DFT results

Task: estimate the r2SCAN with HSE06 band edges result for Fe_Ga in monoclinic GaAl3N4 (Cm, No. 8).
Answer: transition level above valence band (+2/+1) 0.31 eV, transition level below conduction band (+2/+1) 4.58 eV, transition level above valence band (+1/0) 0.93 eV, transition level below conduction band (+1/0) 3.96 eV, transition level above valence band (0/-1) 3.63 eV and transition level below conduction band (0/-1) 1.26 eV

Task: estimate the HSE06 result for V_Mg in tetragonal BaMgO2 (P4/nmm, No. 129).
Answer: transition level above valence band (-1/-2) 1.05 eV and transition level below conduction band (-1/-2) 3.13 eV

Task: estimate the HSE06 result for Co on Cu's site in Cu2InAlS4 (I-4) (site 2a at 0 0 0).
Answer: transition level above valence band (+1/0) 1.30 eV and transition level below conduction band (+1/0) 0.77 eV

Q: What does r2SCAN with HSE06 band edges give for V_Bi in cubic BiRhSe (P213, No. 198)?
A: The transition level above valence band (+2/+1) is 0.06 eV, the transition level below conduction band (+2/+1) is 0.65 eV, the transition level above valence band (+1/0) is 0.46 eV and the transition level below conduction band (+1/0) is 0.24 eV.

Task: estimate the HSE06 result for V_Ti in rhombohedral MgAl2TiO6 (R3, No. 146).
Answer: transition level above valence band (-3/-4) 2.74 eV and transition level below conduction band (-3/-4) 2.50 eV

Task: estimate the r2SCAN result for H_i–N_O in rhombohedral LaAlO3 (R-3c, No. 167).
Answer: transition level above valence band (+5/+4) -0.04 eV and transition level above valence band (0/-2) 4.29 eV

Q: What does HSE06 give for Al_Ge in monoclinic Al4GeO8 (C2/m, No. 12) (remark: further charges may be stable)?
A: The transition level above valence band (0/-1) is 1.08 eV and the transition level below conduction band (0/-1) is 4.87 eV.

Task: estimate the r2SCAN result for Zn_Ga–Hf_Ga in monoclinic Ga2O3.
Answer: transition level above valence band (+1/0) -0.02 eV

Q: What does r2SCAN give for interstitial H next to interstitial H in rutile GeO2 (P42/mnm) (remark: at or just beyond a band edge in HSE06)?
A: The transition level above valence band (+2/0) is 3.03 eV.

Task: estimate the DD-RSH-CAM result for H_i in triclinic Ca5Ge3O11 (P-1, No. 2).
Answer: transition level above valence band (+1/-1) 5.12 eV and transition level below conduction band (+1/-1) 2.03 eV

Task: estimate the HSE06 result for V_As–Zn_Ga in CuAu-I ordered InGaAs2 (ordered arrangement of the alloy atoms).
Answer: transition level above valence band (+2/0) 0.04 eV and transition level below conduction band (+2/0) 0.59 eV

Task: estimate the r2SCAN+rVV10 with HSE06 band edges result for In_Cd in monoclinic Ag2CdSnSeS3 (Cm, No. 8).
Answer: transition level above valence band (+1/0) 1.11 eV and transition level below conduction band (+1/0) 0.02 eV

Task: estimate the HSE06 result for V_Hf in cubic HfOS (P213, No. 198).
Answer: transition level above valence band (0/-3) 1.74 eV, transition level below conduction band (0/-3) 2.27 eV, transition level above valence band (-3/-4) 1.75 eV and transition level below conduction band (-3/-4) 2.26 eV

Q: What does r2SCAN+rVV10 with HSE06 band edges give for V_N in orthorhombic C6H7N3O3 (P212121, No. 19) (4a site at (0.19, 0.93, 0.87)) (remark: Its formation energy is below zero at every Fermi level, so either the crystal takes up this defect in bulk, or a competing phase that would limit it isn't listed)?
A: The transition level above valence band (+1/0) is 0.69 eV, the transition level below conduction band (+1/0) is 4.52 eV, the transition level above valence band (0/-1) is 3.73 eV and the transition level below conduction band (0/-1) is 1.48 eV.

Q: What does HSE06 give for La on Sr's site in Sr2GaAlSe5 (Cmc21) (site 4a at 0 0.12 0.38)?
A: The transition level above valence band (+1/0) is 2.24 eV and the transition level below conduction band (+1/0) is 0.03 eV.

Task: estimate the HSE06 result for F on O's site in Lu6Ge4O17 (P2/c) (site 4g at 0.49 0.42 0.61).
Answer: transition level above valence band (+1/-1) 4.46 eV and transition level below conduction band (+1/-1) 0.91 eV